{"formula": "orthorhombic La2O7SrW", "sg": "Cmcm, orthorhombic", "xc": "HSE06", "volume [Å³ per atom]": 15.1}